First-principles data

According to GGA-PBEsol, Nb₅In (P4/mmm, tetragonal) has a V/N of 18.1 Å^3/atom. At the GGA-PBEsol level, GaAl₂As₃ (Cmc2₁, orthorhombic) shows a V/N of 23.0 Å^3/atom. According to r²SCAN, SrCuAs (P6̄m2, hexagonal) has a V/N of 22.4 Å^3/atom. At the r²SCAN level, MgHg₃Te₄ (R3m, rhombohedral) shows a V/N of 35.1 Å^3/atom. According to GGA-PBEsol, HgGa2Te2Se2 (P1) has a V/N of 28.5 Å^3/atom. According to PET-OMat-S (machine-learned potential), Heusler MnRu2Ga (Fm-3m) (remark: not the ground state) has a V/N of 13.4 Å^3/atom. At the r²SCAN level, IrCo₈ (I4/mmm, tetragonal) shows a V/N of 11.4 Å^3/atom. According to r²SCAN, Nb3Pd (Cmmm) has a V/N of 17.1 Å^3/atom. At the r²SCAN level, YRhGe (Pnma, orthorhombic) shows a V/N of 18.7 Å^3/atom. According to DFT-LDA, Al₂AsP (P4/mmm, tetragonal) has a V/N of 16.7 Å^3/atom. At the SevenNet-0 (machine-learned potential) level, zirconium titanate (ZrTiO₄) (Pmn2₁, orthorhombic) shows a V/N of 13.3 Å^3/atom. At the GGA-PBEsol level, TaWMo4RuIr (Pmm2) shows a V/N of 15.3 Å^3/atom. At the rVV10 level, Bi₂OS₂ (C2/m, monoclinic) shows a V/N of 24.0 Å^3/atom. According to HSEsol, Ti₅ReMo₂ (Pmm2, orthorhombic) has a V/N of 15.7 Å^3/atom. According to PET-OMat-S (machine-learned potential), Mn₂ZrGe₂ (I4/mmm, tetragonal) has a V/N of 15.6 Å^3/atom. At the PET-OMAD-S (machine-learned potential) level, Zr₃Sc₅Pb₈ (Cm, monoclinic) shows a V/N of 24.3 Å^3/atom.